{"compound": "LaScO3", "space_group": "#140", "method": "r2SCAN meta-GGA", "rate of change of the band gap with pressure [meV/GPa]": -2.5, "computed band-gap deformation potential dE_g/d ln V [eV]": 0.42, "computed direct band gap deformation potential ∂Eg,dir/∂ln V [eV]": 0.42, "B [GPa]": 165}
{"compound": "Na3TmBi2Se6", "space_group": "C2/m", "method": "r²SCAN+rVV10", "electron effective mass along the b axis [mₑ]": 0.31, "me* along a [mₑ]": 0.32, "effective mass of electrons along the ab-plane normal [mₑ]": 11}
{"compound": "ordered Hf0.5Zr0.5O2", "space_group": "#109", "method": "r²SCAN + spin-orbit coupling", "magnitude of the valence-band spin splitting [meV]": 0.00, "conduction-band spin splitting [meV]": 0.00}
{"compound": "LaPd2As2", "space_group": "#129", "method": "r2SCAN meta-GGA", "reflectance at 450 nm [%]": 46, "reflectance at 550 nm [%]": 44, "reflectance at 633 nm [%]": 41, "reflectance at 650 nm [%]": 41}